{"formula": "cristobalite-like germanium diselenide", "sg": "I4̄2d", "case": "substitutional Li on the Ge site (Li(Ge)), dopant-favourable growth limit, (Δμ_Li, Δμ_Ge) = (-2.22, -0.9) eV with respect to the elements", "xc": "r2SCAN+rVV10 with HSE06 band edges", "remark": "not checked against measurements", "charge-state +3 formation energy (EF at the VB maximum) [eV]": 0.92, "charge-state +2 formation energy (EF at the VB maximum) [eV]": 1.15, "charge-state +1 formation energy (EF at the VB maximum) [eV]": 1.42, "charge-state 0 formation energy (EF at the VB maximum) [eV]": 2.03, "charge-state -1 formation energy (EF at the VB maximum) [eV]": 2.82, "charge-state -2 formation energy (EF at the VB maximum) [eV]": 4.62}
{"formula": "zircon (ZrSiO₄)", "case": "interstitial Au atom (Auᵢ), chemical potentials referenced to the elemental phases", "xc": "DFT-HSE06", "remark": "a lower state may be missing; the guest may have taken a host atom's site; not checked against measurements", "charge-state -1 formation energy (EF at the VB maximum) [eV]": 12.10}
{"formula": "ordered AlSb₀.₇₅As₀.₂₅", "sg": "P4̄3m", "case": "interstitial O atom (Oᵢ), atomically ordered alloy, growth limit most favourable to defect formation, oxygen chemical potential of -5.29 eV measured from the element", "xc": "r2SCAN+rVV10 with HSE06 band edges", "remark": "a lower state may be missing; not checked against measurements", "charge-state +1 formation energy (EF at the VB maximum) [eV]": 3.10, "charge-state 0 formation energy (EF at the VB maximum) [eV]": 3.28, "charge-state -2 formation energy (EF at the VB maximum) [eV]": 4.45, "defect formation energy E^f for a mid-gap Fermi level [eV]": 3.03}
{"formula": "silicon carbodiimide nitride (Si₂CN₄)", "sg": "Aea2", "case": "substitutional K on the Si site (K(Si)), chemical potentials referenced to the elemental phases", "xc": "DFT-HSE06", "remark": "not checked against measurements", "charge-state -3 formation energy (EF at the VB maximum) [eV]": 15.20}
{"formula": "Bi1 Sb1 Te3", "sg": "P2/m", "case": "substitutional Li on the Sb site (Li(Sb)), alloy with ordered site occupancies, growth conditions best suited to forming the defect, μ_Li − μ_Li(elemental) = -1.77 eV, μ_Sb − μ_Sb(elemental) = -0.33 eV", "xc": "r2SCAN+rVV10 with HSE06 band edges + a hydrogenic model with r2SCAN's band mass", "remark": "an unsure finite-size correction; not checked against measurements", "charge-state 0 formation energy (EF at the VB maximum) [eV]": 0.64, "charge-state -1 formation energy (EF at the VB maximum) [eV]": 0.64}
{"formula": "2H-molybdenum ditelluride", "case": "substitutional Ge on the Mo site (Ge(Mo)), chemical potentials referenced to the elemental phases", "xc": "DFT-HSE06", "remark": "a hybrid suits this metal reservoir poorly; not checked against measurements", "charge-state +1 formation energy (EF at the VB maximum) [eV]": 2.83, "charge-state -1 formation energy (EF at the VB maximum) [eV]": 3.72, "charge-state -2 formation energy (EF at the VB maximum) [eV]": 4.83}
{"formula": "orthorhombic Sb2Se3", "sg": "Pnma", "case": "N on Se's site, on the 4c site with 3 Sb neighbours at a mean 2.87 Å, in the growth that favours it most, with chemical potentials relative to the elements of -1.03 eV for N and -0.48 eV for Se", "xc": "r2SCAN+rVV10 with HSE06 band edges", "remark": "not checked against measurements", "charge-state +4 formation energy (EF at the VB maximum) [eV]": 2.18, "charge-state +3 formation energy (EF at the VB maximum) [eV]": 2.39, "charge-state +2 formation energy (EF at the VB maximum) [eV]": 2.66, "charge-state +1 formation energy (EF at the VB maximum) [eV]": 2.62, "charge-state -1 formation energy (EF at the VB maximum) [eV]": 3.27, "defect formation energy E^f for a mid-gap Fermi level [eV]": 2.56}
{"formula": "ordered Mg₀.₇₅Cd₀.₂₅Te", "sg": "P4̄3m", "case": "substitutional P on the Te site (P(Te)), alloy with ordered site occupancies, growth conditions best suited to forming the defect, μ_P − μ_P(elemental) = -0.19 eV, μ_Te − μ_Te(elemental) = -0.83 eV", "xc": "r2SCAN+rVV10 with HSE06 band edges + a polaron self-interaction correction", "remark": "not checked against measurements", "charge-state 0 formation energy (EF at the VB maximum) [eV]": 1.46}
{"formula": "ordered Hf₀.₅Zr₀.₅O₂", "sg": "Cmmm", "case": "substitutional Pt on the Zr site (Pt(Zr)), dopant-favourable growth limit, (Δμ_Pt, Δμ_Zr) = (0, -9.04) eV with respect to the elements", "xc": "r2SCAN with HSE06 band edges", "remark": "the host itself is unstable; the chemical potentials are unsure; not checked against measurements", "charge-state -4 formation energy (EF at the VB maximum) [eV]": 15.03, "defect formation energy E^f for a mid-gap Fermi level [eV]": 0.64}
{"formula": "rhombohedral Bi2Se3", "sg": "R-3m", "case": "interstitial Ta, in the growth that favours it most, with chemical potentials relative to the elements of -1.35 eV for Ta", "xc": "r2SCAN+rVV10 with HSE06 band edges", "remark": "a lower state may be missing; not checked against measurements", "charge-state +4 formation energy (EF at the VB maximum) [eV]": -0.26, "charge-state +3 formation energy (EF at the VB maximum) [eV]": 0.40}
{"formula": "MgZnSe2", "sg": "P-4m2", "case": "Ca on Zn's site, an ordered alloy, in the growth that favours it most, with chemical potentials relative to the elements of -4.58 eV for Ca and -1.59 eV for Zn", "xc": "r2SCAN+rVV10 with HSE06 band edges", "remark": "not converged with the cell's size; not checked against measurements", "charge-state +2 formation energy (EF at the VB maximum) [eV]": 1.50, "charge-state 0 formation energy (EF at the VB maximum) [eV]": 1.01, "defect formation energy E^f for a mid-gap Fermi level [eV]": 1.01}
{"formula": "luzonite Ga3AlAs4", "sg": "P-43m", "case": "Rh on Al's site, an ordered alloy, in the growth that favours it most, with chemical potentials relative to the elements of -1.3 eV for Rh and -1.03 eV for Al", "xc": "r2SCAN with HSE06 band edges", "remark": "not checked against measurements", "charge-state +2 formation energy (EF at the VB maximum) [eV]": 1.80, "charge-state -1 formation energy (EF at the VB maximum) [eV]": 3.39, "charge-state -2 formation energy (EF at the VB maximum) [eV]": 5.01, "defect formation energy E^f for a mid-gap Fermi level [eV]": 2.55}